{"compound": "YPdPtSn", "space_group": "F-43m", "method": "r2SCAN", "states at the Fermi level per eV per atom of its element (Y 4d)": 0.47, "states at the Fermi level per eV per atom of its element (Pd 4d)": 0.29, "states at the Fermi level per eV per atom of its element (Pt 5d)": 0.28, "states at the Fermi level per eV per atom of its element (Sn 5s)": 0.044, "states at the Fermi level per eV per atom of its element (Sn 5p)": 0.48}
{"compound": "C7H7CuINO2", "space_group": "P2_1/c", "method": "r2SCAN+rVV10 shifted to the HSE06 gap", "refractive index at long wavelengths": 1.91, "electronic permittivity": 3.63, "refractive index at 589 nm": 2.02, "birefringence at long wavelengths": 0.171, "birefringence at 589 nm": 0.229, "onset of direct absorption at 1 per μm [eV]": 2.03}
{"compound": "Ba2PdSb2", "space_group": "C2/m", "method": "r2SCAN+rVV10", "nearest neighbours (Pd–Sb) [Å]": 2.63, "nearest neighbours (Ba–Pd) [Å]": 3.51, "nearest neighbours (Ba–Sb) [Å]": 3.54}
{"compound": "Ca2Au3Zn4Al", "space_group": "P-4m2", "method": "r2SCAN", "permittivity at 633 nm (ε1)": -17, "permittivity at 633 nm (ε2)": 15}
{"compound": "Ag6ZnGa8", "space_group": "R-3", "method": "r2SCAN", "colour CIELAB (L*)": 90, "colour CIELAB (a*)": 0.00, "colour CIELAB (b*)": 0.00, "colour CIELAB (C*)": 0.00}
{"compound": "YZrAu", "space_group": "P21/m", "method": "r2SCAN", "log moment slope with log volume": 1.56, "hydrostatic bulk modulus [GPa]": 83.6}
{"compound": "Au2ZrGa", "space_group": "I4/mmm", "method": "r2SCAN", "quadrupole coupling size (Ga) [MHz]": 37.8, "highest NQR line (Ga) [MHz]": 18.9}
{"compound": "CeGdSe4S2", "space_group": "Amm2", "method": "r2SCAN+rVV10", "volume [Å³/atom]": 22.6}